Computed values

hexagonal intermetallic Y<sub>3</sub>AuIn<sub>5</sub> (space group P-62m) was studied in MACE-MPA-0 (machine-learned potential), where its VRH shear modulus G equals 28.09 GPa, its isotropic Young's modulus in the Voigt–Reuss–Hill (VRH) scheme equals 72.59 GPa, its elastic stiffness coefficient c<sub>11</sub> equals 88.19 GPa, its elastic stiffness coefficient c<sub>12</sub> equals 38.04 GPa, its elastic stiffness coefficient c<sub>13</sub> equals 47.87 GPa and its elastic stiffness coefficient c<sub>33</sub> equals 79.90 GPa. Mn2GeI6 (space group C2/m) was studied in rVV10, where its VRH shear modulus G equals 10.06 GPa, its isotropic Young's modulus in the Voigt–Reuss–Hill (VRH) scheme equals 25.94 GPa, its largest single-site spin moment (m<sub>max</sub>) equals 4.521 μ_B and its Poisson's ratio ν<sub>H</sub> in the Hill approximation equals 0.289. Within r2SCAN, InAl3PAs3 (space group Pmm2) is found to have a VRH shear modulus G of 41.57 GPa, an isotropic Young's modulus in the Voigt–Reuss–Hill (VRH) scheme of 105.3 GPa, a Poisson's ratio ν<sub>H</sub> in the Hill approximation of 0.266, an empirical Vickers hardness estimate of 6.278 GPa and a v<sub>L</sub> (polycrystal) of 5.717 km s⁻¹. tetragonal manganese tungsten boride (MnWB) (space group P4/mbm) was studied in r2SCAN (remark: doubtful), where its VRH shear modulus G equals 158.6 GPa, its isotropic Young's modulus in the Voigt–Reuss–Hill (VRH) scheme equals 392.3 GPa, its elastic stiffness coefficient c<sub>11</sub> equals 466.4 GPa, its elastic stiffness coefficient c<sub>12</sub> equals 126.6 GPa, its elastic stiffness coefficient c<sub>13</sub> equals 150.9 GPa and its elastic stiffness coefficient c<sub>33</sub> equals 446.0 GPa. Within PET-OMAD-S (machine-learned potential), SnGe9Si2 (space group P-4m2) is found to have a VRH shear modulus G of 36.80 GPa, an isotropic Young's modulus in the Voigt–Reuss–Hill (VRH) scheme of 92.84 GPa, an elastic stiffness coefficient c<sub>11</sub> of 120.1 GPa, an elastic stiffness coefficient c<sub>12</sub> of 28.62 GPa, an elastic stiffness coefficient c<sub>13</sub> of 46.46 GPa and an elastic stiffness coefficient c<sub>33</sub> of 100.1 GPa. Within PET-OMAD-S (machine-learned potential), CaLi (space group Pm-3m) is found to have a VRH shear modulus G of 8.78 GPa, an isotropic Young's modulus in the Voigt–Reuss–Hill (VRH) scheme of 22.22 GPa, an elastic stiffness coefficient c<sub>11</sub> of 24.63 GPa, an elastic stiffness coefficient c<sub>12</sub> of 11.43 GPa, an elastic stiffness coefficient c<sub>44</sub> of 10.62 GPa and a Poisson's ratio ν<sub>H</sub> in the Hill approximation of 0.266. Hf5Fe4Cu (space group P4/mmm) was studied in PET-OMat-S (machine-learned potential), where its VRH shear modulus G equals 68.36 GPa, its isotropic Young's modulus in the Voigt–Reuss–Hill (VRH) scheme equals 178.3 GPa, its elastic stiffness coefficient c<sub>11</sub> equals 272.6 GPa, its elastic stiffness coefficient c<sub>12</sub> equals 89.67 GPa, its elastic stiffness coefficient c<sub>13</sub> equals 99.19 GPa and its elastic stiffness coefficient c<sub>33</sub> equals 245.4 GPa. VMo3B4 (space group P-1) was studied in PET-OMAD-S (machine-learned potential), where its VRH shear modulus G equals 164.6 GPa, its isotropic Young's modulus in the Voigt–Reuss–Hill (VRH) scheme equals 412.9 GPa, its maximum zone-centre phonon frequency ω<sub>max</sub> of the modelled cell equals 733.0 1/cm, its ΔE vs. Pm order equals 4.226 meV per atom, its Poisson's ratio ν<sub>H</sub> in the Hill approximation equals 0.254 and its v<sub>L</sub> (polycrystal) equals 7.889 km s⁻¹. trigonal gold titanium fluoride (Au<sub>2</sub>TiF<sub>6</sub>) (space group P-31m) was studied in PET-MAD-S 1.6+D3(BJ) (machine-learned potential) (remark: doubtful: the cell is unstable against strain in DFT), where its VRH shear modulus G equals 11.07 GPa, its isotropic Young's modulus in the Voigt–Reuss–Hill (VRH) scheme equals 31.82 GPa, its elastic stiffness coefficient c<sub>11</sub> equals 89.55 GPa, its elastic stiffness coefficient c<sub>12</sub> equals 60.47 GPa, its elastic stiffness coefficient c<sub>13</sub> equals 83.14 GPa and its elastic stiffness coefficient c<sub>33</sub> equals 226.8 GPa. monoclinic Cu<sub>2</sub>CdSnS<sub>3</sub>Se (space group Cm) (ordered Cm structure with 50% unlike-atom pairs) was studied in PET-OMAD-S (machine-learned potential), where its VRH shear modulus G equals 17.94 GPa, its isotropic Young's modulus in the Voigt–Reuss–Hill (VRH) scheme equals 49.17 GPa, its maximum zone-centre phonon frequency ω<sub>max</sub> of the modelled cell equals 327.4 1/cm, its energy relative to the Cm ordering with 67% unlike pairs equals 68.93 meV per atom, its Poisson's ratio ν<sub>H</sub> in the Hill approximation equals 0.370 and its v<sub>L</sub> (polycrystal) equals 4.128 km s⁻¹. tetragonal CO<sub>2</sub> (space group P4<sub>2</sub>/mnm) was studied in PBEsol+D3(BJ), where its VRH shear modulus G equals 3.28 GPa, its isotropic Young's modulus in the Voigt–Reuss–Hill (VRH) scheme equals 8.25 GPa, its elastic stiffness coefficient c<sub>11</sub> equals 7.00 GPa, its elastic stiffness coefficient c<sub>12</sub> equals 4.08 GPa and its elastic stiffness coefficient c<sub>13</sub> equals 5.34 GPa. As measured, CO2 (solid, Pa-3) has a Young's modulus of 13.12 GPa (80 K). Within PET-OMat-S (machine-learned potential), cubic intermetallic PdAgZnGa (space group F-43m) is found to have a VRH shear modulus G of 24.54 GPa, an isotropic Young's modulus in the Voigt–Reuss–Hill (VRH) scheme of 68.42 GPa, an elastic stiffness coefficient c<sub>11</sub> of 118.2 GPa, an elastic stiffness coefficient c<sub>12</sub> of 102.1 GPa, an elastic stiffness coefficient c<sub>44</sub> of 49.48 GPa and a Poisson's ratio ν<sub>H</sub> in the Hill approximation of 0.394. Within PET-OMat-S (machine-learned potential), tetragonal Mn<sub>2</sub>HgS<sub>2</sub>Te (space group I-4m2) (remark: not the ground state) is found to have a VRH shear modulus G of 11.58 GPa, an isotropic Young's modulus in the Voigt–Reuss–Hill (VRH) scheme of 31.97 GPa, an elastic stiffness coefficient c<sub>11</sub> of 63.35 GPa, an elastic stiffness coefficient c<sub>12</sub> of 29.00 GPa, an elastic stiffness coefficient c<sub>13</sub> of 40.95 GPa and an elastic stiffness coefficient c<sub>33</sub> of 53.44 GPa. Within r2SCAN, cubic niobium iridium silicide (NbIrSi) (space group F-43m) (cell parameters taken from NbIrGe) is found to have a VRH shear modulus G of 87.19 GPa, an isotropic Young's modulus in the Voigt–Reuss–Hill (VRH) scheme of 226.4 GPa, an elastic stiffness coefficient c<sub>11</sub> of 276.1 GPa, an elastic stiffness coefficient c<sub>12</sub> of 142.2 GPa and an elastic stiffness coefficient c<sub>44</sub> of 104.0 GPa. Within MACE-MPA-0 (machine-learned potential), tetragonal intermetallic MnNiGa<sub>2</sub> (space group P4/mmm) (remark: doubtful: it relaxed to a cell whose proportions differ from the given one's by over 8%) is found to have a VRH shear modulus G of 38.88 GPa, an isotropic Young's modulus in the Voigt–Reuss–Hill (VRH) scheme of 105.2 GPa, an elastic stiffness coefficient c<sub>11</sub> of 160.9 GPa, an elastic stiffness coefficient c<sub>12</sub> of 87.70 GPa, an elastic stiffness coefficient c<sub>13</sub> of 113.6 GPa and an elastic stiffness coefficient c<sub>33</sub> of 126.1 GPa. Within PET-OMat-S (machine-learned potential), tetragonal intermetallic PdNiIn<sub>4</sub> (space group P4/mmm) is found to have a VRH shear modulus G of 26.26 GPa, an isotropic Young's modulus in the Voigt–Reuss–Hill (VRH) scheme of 70.36 GPa, an elastic stiffness coefficient c<sub>11</sub> of 107.8 GPa, an elastic stiffness coefficient c<sub>12</sub> of 55.36 GPa, an elastic stiffness coefficient c<sub>13</sub> of 56.23 GPa and an elastic stiffness coefficient c<sub>33</sub> of 106.7 GPa. La2AsBi (space group P4/mmm) (on the lattice of Y2AsBi) was studied in MACE-MPA-0 (machine-learned potential), where its VRH shear modulus G equals 43.16 GPa, its isotropic Young's modulus in the Voigt–Reuss–Hill (VRH) scheme equals 113.1 GPa, its elastic stiffness coefficient c<sub>11</sub> equals 157.8 GPa, its elastic stiffness coefficient c<sub>12</sub> equals 114.3 GPa, its elastic stiffness coefficient c<sub>13</sub> equals 25.42 GPa and its elastic stiffness coefficient c<sub>33</sub> equals 246.5 GPa. Within PET-MAD-S 1.6 (machine-learned potential), Hf3Zr2TiCu6 (space group Cmm2) is found to have a VRH shear modulus G of 46.49 GPa, an isotropic Young's modulus in the Voigt–Reuss–Hill (VRH) scheme of 123.0 GPa, a Poisson's ratio ν<sub>H</sub> in the Hill approximation of 0.322, a v<sub>L</sub> (polycrystal) of 4.295 km s⁻¹, a S-wave velocity of the polycrystalline material of 2.199 km s⁻¹ and a Θ<sub>D</sub> (elastic) of 288.0 K. tetragonal NaMnAsO<sub>4</sub> (space group I-4) was studied in SevenNet-0 (machine-learned potential), where its VRH shear modulus G equals 15.38 GPa, its isotropic Young's modulus in the Voigt–Reuss–Hill (VRH) scheme equals 40.31 GPa, its elastic stiffness coefficient c<sub>11</sub> equals 52.31 GPa, its elastic stiffness coefficient c<sub>12</sub> equals 25.96 GPa, its elastic stiffness coefficient c<sub>13</sub> equals 28.92 GPa and its elastic stiffness coefficient c<sub>33</sub> equals 47.22 GPa. orthorhombic AuCu<sub>2</sub>GeTe<sub>4</sub> (space group Aem2) was studied in SevenNet-0 (machine-learned potential), where its VRH shear modulus G equals 6.58 GPa, its isotropic Young's modulus in the Voigt–Reuss–Hill (VRH) scheme equals 18.94 GPa, its maximum zone-centre phonon frequency ω<sub>max</sub> of the modelled cell equals 183.8 1/cm, its ΔE vs. I-42m order equals 6.353 meV per atom, its Poisson's ratio ν<sub>H</sub> in the Hill approximation equals 0.439 and its v<sub>L</sub> (polycrystal) equals 3.009 km s⁻¹. CaPb2S3 (space group I4/mmm) was studied in PET-OMAD-S (machine-learned potential), where its VRH shear modulus G equals 26.47 GPa, its isotropic Young's modulus in the Voigt–Reuss–Hill (VRH) scheme equals 68.30 GPa, its elastic stiffness coefficient c<sub>11</sub> equals 91.93 GPa, its elastic stiffness coefficient c<sub>12</sub> equals 55.23 GPa, its elastic stiffness coefficient c<sub>13</sub> equals 16.48 GPa and its elastic stiffness coefficient c<sub>33</sub> equals 128.6 GPa. Within SevenNet-0 (machine-learned potential), MgYNO (space group Pca21) is found to have a VRH shear modulus G of 58.22 GPa, an isotropic Young's modulus in the Voigt–Reuss–Hill (VRH) scheme of 148.1 GPa, a Poisson's ratio ν<sub>H</sub> in the Hill approximation of 0.272, a v<sub>L</sub> (polycrystal) of 6.446 km s⁻¹, a S-wave velocity of the polycrystalline material of 3.608 km s⁻¹ and a Θ<sub>D</sub> (elastic) of 504.7 K. Within r2SCAN, trigonal sodium thorium antimonide (Na<sub>2</sub>ThSb<sub>2</sub>) (space group P-3m1) is found to have a VRH shear modulus G of 22.01 GPa, an isotropic Young's modulus in the Voigt–Reuss–Hill (VRH) scheme of 55.28 GPa, an elastic stiffness coefficient c<sub>11</sub> of 73.42 GPa, an elastic stiffness coefficient c<sub>12</sub> of 24.14 GPa and an elastic stiffness coefficient c<sub>13</sub> of 23.97 GPa. Within PET-OMat-S (machine-learned potential), monoclinic intermetallic IrCu<sub>11</sub> (space group C2/m) is found to have a VRH shear modulus G of 51.74 GPa, an isotropic Young's modulus in the Voigt–Reuss–Hill (VRH) scheme of 139.7 GPa, a Poisson's ratio ν<sub>H</sub> in the Hill approximation of 0.349, a v<sub>L</sub> (polycrystal) of 4.686 km s⁻¹, a S-wave velocity of the polycrystalline material of 2.254 km s⁻¹ and a Θ<sub>D</sub> (elastic) of 328.5 K.